Calculated properties

| Compound | Space group | System | Method | Remark | Overall reaction energy per atom removed [eV] |
|---|---|---|---|---|---|
| (010) YF3 surface | - | reaction Y* + 3 F* + CH4(g) → Y vacancy + YF2(CH3)(g) + HF(g) at a top Y atom (originally bonded to 8 F), cell area 1.66 nm² | HSE06-D3(BJ)//r2SCAN+rVV10 | r2SCAN+rVV10 missed its lab check on which materials etch | 8.59 |
| delta-ZnCl2 (100) | - | reaction Zn* + 2 Cl* + PMe3(g) → Zn vacancy + ZnCl2(PMe3)(g) at a top Zn atom (originally bonded to 4 Cl), cell area 1.82 nm² | HSE06-D3(BJ)//r2SCAN+rVV10 | not checked against measurements | 1.48 |
| crystalline HfF4 | C2/c | etch reaction HfF4(s) + 2 CO(g) → HfF4(CO)2(g) | RPBE//r2SCAN+rVV10 | only r2SCAN+rVV10 has a lab check's verdict | 0.33 |
| fluorinated β-Ga2O3(010), with 11.6 F per nm² | - | reaction Ga* + 3 F* + 2 Htfac(g) → Ga vacancy + GaF(tfac)2(g) + 2 HF(g) (tfac = trifluoroacetylacetonate) at a top Ga atom (originally bonded to 3 F and 2 O), 1.37 nm² cell | RPBE//r2SCAN+rVV10 | r2SCAN+rVV10 missed its lab check on which materials etch; the surface is metastable, as it has a lower form | 1.84 |